First-principles data

compound & case & theory & remark & result \\
\hline
clean Si(001)-(2×1) surface & band of the Si-H stretch of SiH bonded to three Si (one mode per cell) at the reacting site after the step AsH3(g) → AsH2* + H* (at the two atoms of one dimer (bare Si and bare Si)), 2.4 nm² cell & rev-vdW-DF2 & the product may have lower forms & average length of the bonds undergoing the stretching vibration 1.504 Å \\
Q³ α-cristobalite SiO₂(101) surface (4.9 SiOH nm⁻²) & band of the O-H stretch of hydrogen-bonded OH bonded to Hf and Si (one mode per cell) at the reacting site before the step O-HfCl3* + N2H4 → O-HfCl2(NHNH2)* + HCl (earlier: HfCl4 binds at O-H and loses Cl as HCl), 1.6 nm² cell & r2SCAN+rVV10 & - & average length of the bonds undergoing the stretching vibration 0.978 Å; Cartesian IFC between the bonded atoms in the bond direction 42.9 eV/Å²; d(H···O) 2.15 Å \\
H-terminated Ge(100)-(2×1) (one H per dimer atom) & band of the antisymmetric Hf-N stretch of N bonded to two C and Hf (mixed with the rock of CH3 bonded to N; one mode per cell) at the reacting site after the step Ge-H* + Hf(NEtMe)4 → Ge-Hf(NEtMe)3* + HNEtMe, 1.3 nm² cell & PBEsol & the product may have lower forms & average length of the bonds undergoing the stretching vibration 2.004 Å \\
β-Si3N4(0001) with 6.0 NH2 and 6.0 NH per nm² & band of the Si-N stretch of NH bonded to Hf and Si (mixed with the motion of the slab's own bonds; one mode per cell) at the reacting site after the step N-H* + HfCp(NMe2)3 → N-Hf(C5H5)(NMe2)2* + HNMe2, 1.5 nm² cell & PBEsol & the product may have lower forms & average length of the bonds undergoing the stretching vibration 1.736 Å \\